Computed values

Task: estimate the HSE result for Si dangling bond with two Si and one O back bonds near the Si(001)/Al$_{2}$O$_{3}$ interface (0.6 Å into the Si from interface 1, the upper (001) face of Si against Al2O3, total charge 0, reaction: among the atoms of Si-H + HCl, a step that breaks Si-H and O-H and forms Si-Cl, Al-O and H-H) (remark: one path at one site in one model; not checked against measurements).
Answer: E(initial) w.r.t. isolated passivated site (q = 0) + gas-phase HCl 0.19 eV

Task: estimate the r²SCAN result for a dangling bond of Si3≡Si• type near the Si(001)/HfSiO$_{4}$ interface (0.6 Å into the Si from interface 1, the upper (001) face of Si against HfSiO4, total charge 0, reaction: Si-H + HCl → Si-Cl + H2) (remark: one path at one site in one model; not checked against measurements).
Answer: E(initial) w.r.t. isolated passivated site (q = 0) + gas-phase HCl 0.74 eV, TS energy vs. isolated neutral passivated site + HCl(g) 1.16 eV, product-state energy referenced to the isolated neutral passivated defect and gaseous HCl -0.03 eV and E(separated products) − E(separated reactants) -0.15 eV